{"compound": "Sr2AgB2S6", "space_group": "C2/m", "method": "r2SCAN", "volume [Å³ per atom]": 21.6}
{"compound": "Ru3Ni3GeSi2", "space_group": "P-62m", "method": "OFR2", "volume [Å³ per atom]": 12.1}